At the r2SCAN level, the S-doped asymmetric (10 -6 -4 1)/(8 -6 -2 -9) grain boundary (70°) in hcp Ru (lowest-energy decoration found, 7.94 solute atoms per nm²) (remark: not checked against measurements; the solute changed the boundary's structure; a lower structure may exist) shows a segregation energy from its most stable site in bulk Ru (negative if bound) (mean per solute atom) of -2.98 eV.